DFT results

At the ωB97X-D3(BJ) level, gaseous HfO⁻ (doublet, anion of: hafnium monoxide) shows a Hirshfeld charge on the Hf atom of -0.38 e, a Hirshfeld charge on the O atom of -0.62 e, a Hirshfeld spin population on the Hf atom of 1.01 and a Hirshfeld spin population on the O atom of -0.01.
According to ωB97X-D3(BJ), gaseous Hf(OMe)4(AsH3) (name: (arsine)tetramethoxohafnium) has a Hirshfeld charge on the Hf atom of 0.77 e, a least positive Hirshfeld charge on one methoxo ligand of -0.24 e, a most positive Hirshfeld charge on one methoxo ligand of -0.22 e and a Hirshfeld charge on the arsine ligand of 0.16 e.
At the ωB97X-D3(BJ) level, gaseous HfCp(NH2)2⁺ (singlet, cation of: diamido(cyclopentadienyl)hafnium) shows a Hirshfeld charge on the Hf atom of 0.93 e, a Hirshfeld charge on the cyclopentadienyl ligand of 0.23 e and a Hirshfeld charge on each amido ligand of -0.08 e.
At the ωB97X-D3(BJ) level, gaseous Hf(iPr)Cl3⁻ (doublet, anion of: trichloro(isopropyl)hafnium) shows a Hirshfeld charge on the Hf atom of 0.38 e, a Hirshfeld charge on the isopropyl ligand of -0.38 e, a Hirshfeld charge on each Cl atom of -0.33 e, a Hirshfeld spin population on the Hf atom of 0.83, a Hirshfeld spin population on the isopropyl ligand of 0.06 and a Hirshfeld spin population on each Cl atom of 0.04.
According to ωB97X-D3(BJ), gaseous HfF2(NMe2)2 (name: bis(dimethylamido)difluorohafnium) has a Hirshfeld charge on the Hf atom of 0.82 e, a Hirshfeld charge on each F atom of -0.30 e, a least positive Hirshfeld charge on one dimethylamido ligand of -0.12 e and a most positive Hirshfeld charge on one dimethylamido ligand of -0.10 e.
At the ωB97X-D3(BJ) level, gaseous HfCl(OH)⁻ (doublet, anion of: chloro(hydroxo)hafnium) shows a Hirshfeld charge on the Hf atom of -0.28 e, a Hirshfeld charge on the Cl atom of -0.41 e, a Hirshfeld charge on the hydroxo ligand of -0.31 e, a Hirshfeld spin population on the Hf atom of 0.99, a Hirshfeld spin population on the Cl atom of 0.01 and a Hirshfeld spin population on the hydroxo ligand of 0.00.
At the ωB97X-D3(BJ) level, gaseous HfPhCl3⁺ (doublet, cation of: trichloro(phenyl)hafnium) shows a Hirshfeld charge on the Hf atom of 0.72 e, a Hirshfeld charge on the phenyl ligand of 0.58 e, a Hirshfeld charge on each Cl atom of -0.10 e, a Hirshfeld spin population on the Hf atom of 0.08, a Hirshfeld spin population on the phenyl ligand of 0.90 and a Hirshfeld spin population on each Cl atom of 0.00.
At the ωB97X-D3(BJ) level, gaseous Hf(NH2)2(NMe2)⁺ (singlet, cation of: diamido(dimethylamido)hafnium) shows a Hirshfeld charge on the Hf atom of 1.08 e, a Hirshfeld charge on each amido ligand of -0.07 e and a Hirshfeld charge on the dimethylamido ligand of 0.06 e.
At the ωB97X-D3(BJ) level, gaseous Hf(OtBu)4 (name: tetrakis(tert-butoxo)hafnium) shows a Hirshfeld charge on the Hf atom of 0.82 e, a least positive Hirshfeld charge on one tert-butoxo ligand of -0.21 e and a most positive Hirshfeld charge on one tert-butoxo ligand of -0.20 e.
At the ωB97X-D3(BJ) level, gaseous Hf(OMe)4(NCMe)⁻ (doublet, anion of: (acetonitrile)tetramethoxohafnium) shows a Hirshfeld charge on the Hf atom of 0.79 e, a least positive Hirshfeld charge on one methoxo ligand of -0.34 e, a most positive Hirshfeld charge on one methoxo ligand of -0.33 e, a Hirshfeld charge on the acetonitrile ligand of -0.43 e, a Hirshfeld spin population on the Hf atom of 0.07 and a Hirshfeld spin population on each methoxo ligand of 0.01.
At the ωB97X-D3(BJ) level, gaseous HfOCl⁺ (singlet, cation of: chlorooxohafnium) shows a Hirshfeld charge on the Hf atom of 1.43 e, a Hirshfeld charge on the O atom of -0.36 e and a Hirshfeld charge on the Cl atom of -0.06 e.
At the ωB97X-D3(BJ) level, gaseous HfCl2(OH)2⁻ (doublet, anion of: dichlorodihydroxohafnium) shows a Hirshfeld charge on the Hf atom of 0.40 e, a Hirshfeld charge on each Cl atom of -0.40 e, a Hirshfeld charge on each hydroxo ligand of -0.30 e, a Hirshfeld spin population on the Hf atom of 0.89, a Hirshfeld spin population on each Cl atom of 0.03 and a Hirshfeld spin population on each hydroxo ligand of 0.02.
According to ωB97X-D3(BJ), gaseous HfCl3(NCO)⁺ (doublet, cation of: trichloro(isocyanato)hafnium) has a Hirshfeld charge on the Hf atom of 0.83 e, a least positive Hirshfeld charge on one Cl atom of -0.07 e, a most positive Hirshfeld charge on one Cl atom of -0.06 e, a Hirshfeld charge on the isocyanato ligand of 0.38 e, a Hirshfeld spin population on the Hf atom of 0.01 and a lowest Hirshfeld spin population on one Cl atom of 0.01.
According to ωB97X-D3(BJ), gaseous HfF(NH3) (name: amminefluorohafnium) has a Hirshfeld charge on the Hf atom of 0.07 e, a Hirshfeld charge on the F atom of -0.30 e, a Hirshfeld charge on the ammine ligand of 0.24 e, a Hirshfeld spin population on the Hf atom of 1.00, a Hirshfeld spin population on the F atom of 0.00 and a Hirshfeld spin population on the ammine ligand of 0.00.
At the ωB97X-D3(BJ) level, gaseous HfCl3(NHMe) (name: trichloro(methylamido)hafnium) shows a Hirshfeld charge on the Hf atom of 0.68 e, a Hirshfeld charge on each Cl atom of -0.19 e and a Hirshfeld charge on the methylamido ligand of -0.08 e.
According to ωB97X-D3(BJ), gaseous HfBr⁻ (triplet, anion of: hafnium monobromide) has a Hirshfeld charge on the Hf atom of -0.58 e, a Hirshfeld charge on the Br atom of -0.42 e, a Hirshfeld spin population on the Hf atom of 1.96 and a Hirshfeld spin population on the Br atom of 0.04.
According to ωB97X-D3(BJ), gaseous HfCl(NH2)⁺ (doublet, cation of: amidochlorohafnium) has a Hirshfeld charge on the Hf atom of 1.04 e, a Hirshfeld charge on the Cl atom of -0.05 e, a Hirshfeld charge on the amido ligand of 0.00 e, a Hirshfeld spin population on the Hf atom of 0.97, a Hirshfeld spin population on the Cl atom of 0.02 and a Hirshfeld spin population on the amido ligand of 0.01.
At the ωB97X-D3(BJ) level, gaseous Hf(NMe2)3⁻ (singlet, anion of: tris(dimethylamido)hafnium) (remark: more diffuse functions might bind the anion more) shows a Hirshfeld charge on the Hf atom of 0.17 e and a Hirshfeld charge on each dimethylamido ligand of -0.39 e.
According to ωB97X-D3(BJ), gaseous HfOI2⁻ (doublet, anion of: diiodooxohafnium) has a Hirshfeld charge on the Hf atom of 0.26 e, a Hirshfeld charge on the O atom of -0.57 e, a Hirshfeld charge on each I atom of -0.35 e, a Hirshfeld spin population on the Hf atom of 0.92, a Hirshfeld spin population on the O atom of 0.00 and a Hirshfeld spin population on each I atom of 0.04.
According to ωB97X-D3(BJ), gaseous Hf(OH)⁺ (singlet, cation of: hydroxohafnium) has a Hirshfeld charge on the Hf atom of 1.03 e and a Hirshfeld charge on the hydroxo ligand of -0.03 e.
At the ωB97X-D3(BJ) level, gaseous HfHF2 (name: difluorohydridohafnium) shows a Hirshfeld charge on the Hf atom of 0.75 e, a Hirshfeld charge on the H atom of -0.19 e, a Hirshfeld charge on each F atom of -0.28 e, a Hirshfeld spin population on the Hf atom of 0.96, a Hirshfeld spin population on the H atom of 0.02 and a Hirshfeld spin population on each F atom of 0.01.
According to ωB97X-D3(BJ), gaseous Hf(SH)4 (name: tetrakis(sulfanyl)hafnium) has a Hirshfeld charge on the Hf atom of 0.53 e and a Hirshfeld charge on each sulfanyl ligand of -0.13 e.
According to ωB97X-D3(BJ), gaseous HfCl2(NEtMe)⁺ (singlet, rearranged, cation of: dichloro(ethylmethylamido)hafnium) has a Hirshfeld charge on the Hf atom of 0.86 e and a Hirshfeld charge on each Cl atom of -0.11 e.
At the ωB97X-D3(BJ) level, gaseous HfCl4 (name: hafnium tetrachloride) shows a Hirshfeld charge on the Hf atom of 0.66 e and a Hirshfeld charge on each Cl atom of -0.16 e.
At the ωB97X-D3(BJ) level, gaseous HfH2F⁺ (singlet, cation of: fluorodihydridohafnium) shows a Hirshfeld charge on the Hf atom of 1.35 e, a Hirshfeld charge on each H atom of -0.10 e and a Hirshfeld charge on the F atom of -0.16 e.
According to ωB97X-D3(BJ), gaseous HfEtCl⁻ (doublet, anion of: chloro(ethyl)hafnium) has a Hirshfeld charge on the Hf atom of -0.20 e, a Hirshfeld charge on the ethyl ligand of -0.42 e, a Hirshfeld charge on the Cl atom of -0.39 e, a Hirshfeld spin population on the Hf atom of 0.97, a Hirshfeld spin population on the ethyl ligand of 0.03 and a Hirshfeld spin population on the Cl atom of 0.01.
At the ωB97X-D3(BJ) level, gaseous Hf(NMe2)2(OH)⁻ (singlet, anion of: bis(dimethylamido)(hydroxo)hafnium) shows a Hirshfeld charge on the Hf atom of 0.11 e, a Hirshfeld charge on each dimethylamido ligand of -0.37 e and a Hirshfeld charge on the hydroxo ligand of -0.38 e.
At the ωB97X-D3(BJ) level, gaseous HfH(NMe2)2⁺ (singlet, cation of: bis(dimethylamido)hydridohafnium) shows a Hirshfeld charge on the Hf atom of 1.01 e, a Hirshfeld charge on the lone H on the central Hf of -0.16 e and a Hirshfeld charge on each dimethylamido ligand of 0.07 e.
According to ωB97X-D3(BJ), gaseous HfBr2⁺ (doublet, cation of: hafnium dibromide) has a Hirshfeld charge on the Hf atom of 0.94 e, a Hirshfeld charge on each Br atom of 0.03 e, a Hirshfeld spin population on the Hf atom of 0.97 and a Hirshfeld spin population on each Br atom of 0.01.
According to ωB97X-D3(BJ), gaseous HfCp2(OMe) (name: bis(cyclopentadienyl)(methoxo)hafnium) has a Hirshfeld charge on the Hf atom of 0.43 e, a least positive Hirshfeld charge on one cyclopentadienyl ligand of -0.10 e, a most positive Hirshfeld charge on one cyclopentadienyl ligand of -0.09 e, a Hirshfeld charge on the methoxo ligand of -0.25 e, a Hirshfeld spin population on the Hf atom of 0.74 and a lowest Hirshfeld spin population on one cyclopentadienyl ligand of 0.12.
At the ωB97X-D3(BJ) level, gaseous HfFCl⁺ (doublet, cation of: chlorofluorohafnium) shows a Hirshfeld charge on the Hf atom of 1.19 e, a Hirshfeld charge on the F atom of -0.17 e, a Hirshfeld charge on the Cl atom of -0.02 e, a Hirshfeld spin population on the Hf atom of 0.98, a Hirshfeld spin population on the F atom of 0.01 and a Hirshfeld spin population on the Cl atom of 0.01.
At the ωB97X-D3(BJ) level, gaseous Hf(OiPr) (name: isopropoxohafnium) shows a Hirshfeld charge on the Hf atom of 0.17 e, a Hirshfeld charge on the isopropoxo ligand of -0.17 e, a Hirshfeld spin population on the Hf atom of 0.99 and a Hirshfeld spin population on the isopropoxo ligand of 0.00.